First-principles data

At the SevenNet-l3i5 (machine-learned potential) level, VAu (P2/m) shows a volume per atom of 15.8 Å^3/atom.

At the PBEsol level, Sc2Zr2Ag (I4/mmm) (remark: without LO-TO splitting) shows a top zone-centre optical mode of 186 cm^-1.